Q: What does r2SCAN+rVV10 give for CF2 adsorbed on a bare amorphous InGaZnO4 slab (coverage 0.86 per nm², reacted: split into CF (on Ga and O) and F (on Ga and Zn), 1 C-F bond opened) (remark: not checked against measurements; one small patch, and a learned potential made the glass; other products may be lower)?
A: The reactive adsorption energy from the gas (negative if exothermic) is -3.87 eV.

Q: What does HSE06-D3//r2SCAN+rVV10 give for amorphous HfO2 bearing 6.7 OH per nm², with adsorbed SiCl4 (coverage 0.84 per nm², reacted: split into SiCl3 (on O) and Cl (on Hf), 1 Si-Cl bond opened) (remark: not checked against measurements; one small patch, and a learned potential made the glass; other products may be lower)?
A: The reactive adsorption energy from the gas (negative if exothermic) is -2.26 eV.

Q: What does RPBE-D3//r2SCAN+rVV10 give for CF2 adsorption on NH2- and H-covered Si(100)-2×1, one NH2 and one H per dimer, all NH2 on the same side of the row (coverage 0.85 per nm², reacted: CHF2 (with H from the surface, on N)) (remark: not checked against measurements; other products may be lower)?
A: The reactive adsorption energy from the gas (negative if exothermic) is -2.64 eV.

Task: estimate the HSE06-D3//r2SCAN+rVV10 result for adsorbed SiHCl3 on a fluorinated wz-ZnO (10-10) surface carrying 11.9 F atoms per nm² (coverage 0.75 per nm², reacted: split into SiHCl2 (on O) and Cl (on Zn), 1 Si-Cl bond opened) (remark: not checked against measurements; the surface is metastable, as it has a lower form; other products may be lower).
Answer: reactive adsorption energy from the gas (negative if exothermic) -1.81 eV

Task: estimate the r2SCAN+rVV10 result for SiF2 on hydroxylated α-cristobalite SiO2(101) with 4.9 Q3 silanols per nm² (coverage 0.61 per nm², reacted: SiOHF2 (with OH from the surface, on Si)) (remark: this method missed its lab check; other products may be lower).
Answer: reactive adsorption energy from the gas (negative if exothermic) -1.88 eV

Q: What does RPBE-D3//r2SCAN+rVV10 give for SF4 adsorbed on bare α-Al2O3(0001) (coverage 0.73 per nm², reacted: split into SF3 (on O) and F (on Al), 1 S-F bond opened) (remark: not checked against measurements; other products may be lower)?
A: The reactive adsorption energy from the gas (negative if exothermic) is -1.74 eV.

Q: What does HSE06-D3//r2SCAN+rVV10 give for adsorbed XeF2 on clean AlN(10-10) (coverage 1.08 per nm², reacted: split into Xe (on Al) and 2 × F (on Al), 2 Xe-F bonds opened) (remark: not checked against measurements)?
A: The reactive adsorption energy from the gas (negative if exothermic) is -7.04 eV.

Q: What does HSE06-D3//r2SCAN+rVV10 give for HF on the bare Y2O3(111) surface, bixbyite structure (coverage 0.52 per nm², reacted: split into F (on Y) and H (on O), 1 F-H bond opened) (remark: not checked against measurements)?
A: The reactive adsorption energy from the gas (negative if exothermic) is -2.92 eV.

Task: estimate the rev-vdW-DF2 result for PH3 on Ru(0001) with one hcp-hollow O per four surface Ru atoms in a (2×2) arrangement (coverage 0.99 per nm², reacted: split into PH2 (on Ru) and H (on Ru), 1 P-H bond opened) (remark: not checked against measurements; other products may be lower).
Answer: reactive adsorption energy from the gas (negative if exothermic) -1.87 eV

Task: estimate the HSE06-D3//r2SCAN+rVV10 result for F2 adsorbed on the hydrogen-terminated Si0.5Ge0.5(100) surface with a (2×1) dimer reconstruction and a single H on each dimer atom (coverage 0.82 per nm², reacted: split into 2 × F (on Si), 1 F-F bond opened) (remark: not checked against measurements; one random arrangement of the alloy).
Answer: reactive adsorption energy from the gas (negative if exothermic) -7.97 eV